Computed values

- Al2 As1 Ga2 N3 (Cmm2): LDA formation enthalpy -0.68 eV per atom
- As1 Ba1 Cd1 H1 (P4/nmm): HSE06 formation enthalpy -0.73 eV per atom